First-principles data

gaseous MgCp2(thf), thf: tetrahydrofuran | PBE0-D3(BJ) | shortest Mg-C distance (centre to ligand): 2.388 Å | longest Mg-C distance (centre to ligand): 2.447 Å | Mg-O distance (centre to ligand): 2.144 Å | intrinsic atomic orbital charge on the central Mg: 1.76 e | Bader charge on the central Mg: 1.74 e
gaseous MgCp2(NH3) | PBE0-D3(BJ) | shortest Mg-C distance (centre to ligand): 2.348 Å | longest Mg-C distance (centre to ligand): 2.584 Å | Mg-N distance (centre to ligand): 2.183 Å | intrinsic atomic orbital charge on the central Mg: 1.74 e | Bader charge on the central Mg: 1.73 e